First-principles data

* monoclinic La₁₅GdO₂₄(211̄) surface (space group #5), terminated by O over 2 O, from the bulk band edges: r²SCAN ionization energy 5.3 eV
* orthorhombic CdGeAsP(110) surface (space group #24), terminated by As over CdGe, from the bulk band edges: r²SCAN ionization energy 5.1 eV
* monoclinic C₄H₆O₇Sr(100) surface (space group #4), terminated by O over a half-occupied layer of H and H, from the bulk band edges: r²SCAN+rVV10 ionization energy 7.0 eV
* cubic barium monosulfide(211) surface (space group #221), terminated by BaS over BaS, from the bulk band edges: r²SCAN+rVV10 ionization energy 4.3 eV; vs measured: BaS (cubic, Fm-3m): ionisation energy 4.9 eV (298 K, photoelectric threshold)
* Ag2VO(P2O7) (space group P21/c), (010) surface, ending in O over Ag, from the bulk band edges: r²SCAN+U ionization energy 6.2 eV
* Sr3AlAs3 (space group Cmce), (201) surface, ending in Sr over As, Sr, As, Al, Sr, As and Sr, from the bulk band edges: r²SCAN+rVV10 ionization energy 3.5 eV
* monoclinic potassium orthomolybdate(001) surface (space group #12), terminated by O over O and K, from the bulk band edges: r²SCAN ionization energy 6.9 eV
* triclinic Nd₂Mn₃Sb₄S₁₂(011̄) surface (space group #2), terminated by S over Sb, from the bulk band edges: r²SCAN (remark: 4f levels left out) ionization energy 5.2 eV
* ScIn(AsO4)2 (space group I-4m2), (100) surface, ending in 2 O over ScInAs2O4, from the bulk band edges: r²SCAN ionization energy 8.4 eV
* hexagonal Ba₃Cr₂MoO₉(101̄2) surface (space group #194), terminated by a half-occupied layer of Ba over BaO₂, from the bulk band edges: r²SCAN+U ionization energy 3.4 eV
* 15R-carborundum(112̄0) surface (space group #160), terminated by SiC over SiC, from the bulk band edges: HSE06 ionization energy 6.5 eV; vs measured: SiC (cubic, F-43m): ionisation energy 7 eV (photoemission threshold)
* tetragonal ordered AgIn₀.₅Al₀.₅Te₂(101) surface (space group #82), terminated by Ag over Te and Ag, from the bulk band edges: HSE06 ionization energy 5.5 eV
* monoclinic Na₂CuP₂O₇(001) surface (space group #15), terminated by a half-occupied layer of CuO₂ over O, from the bulk band edges: HSE06 ionization energy 7.7 eV
* TiP2S6 (space group Fdd2), (110) surface, ending in P over half a plane of S, 3 S and P, from the bulk band edges: r²SCAN ionization energy 6.3 eV
* tetragonal Bi₂Cu₂O₂TeS(101) surface (space group #99), terminated by S over Cu, from the bulk band edges: r²SCAN ionization energy 4.8 eV
* tetragonal ordered Mg₀.₄Cd₀.₂Zn₀.₄Te(001) surface (space group #119), terminated by a half-occupied layer of Cd over Te, from the bulk band edges: r²SCAN+rVV10 ionization energy 5.3 eV
* monoclinic AgAlTeS(111̄) surface (space group #9), terminated by Te over Al, from the bulk band edges: HSE06 ionization energy 6.1 eV
* hexagonal La₃AuSiS₇(101̄0) surface (space group #173), terminated by a half-occupied layer of Au over S, from the bulk band edges: HSE06 ionization energy 5.8 eV
* CaLa2TiO6 (space group P21/c), (10-1) surface, ending in O over O and O, from the bulk band edges: r²SCAN ionization energy 5.7 eV
* monoclinic WO2 (space group P21/c), (010) surface, ending in O over O and W, from the bulk band edges: r²SCAN+U ionization energy 5.5 eV
* monoclinic K₃BP₂(111̄) surface (space group #15), terminated by K over P, from the bulk band edges: HSE06 ionization energy 3.3 eV
* orthorhombic RbAuUSe₃(130) surface (space group #63), terminated by Au over Rb, from the bulk band edges: r²SCAN+rVV10 ionization energy 4.3 eV
* monoclinic Zn₂MoO₄(TeO₃) (space group #4), (001) surface plane, terminated by ZnO over O, from the bulk band edges: HSE06 ionization energy 8.1 eV
* monoclinic SrLa₂RhO₆(010) surface (space group #14), terminated by O over O and LaO, from the bulk band edges: HSE06 ionization energy 5.2 eV